| Crystal | System | Functional | Remark | Total energy minus that of the AbBcA BaCcB-stacked structure [meV per unit cell] | Interlayer gap Δz between the interfacial atomic planes [angstrom] |
|---|---|---|---|---|---|
| bilayer of α-In2Se3 (fourfold side up) on α-In2Se3 (fourfold side down) in AbBcA AcBbA stacking | under -2% biaxial strain, stacking listed bottom to top, anions in uppercase | LDA | not checked against measurements; a layer's own planes slip at some shifts, so it may keep its form only by symmetry | 89.51 | 3.703 |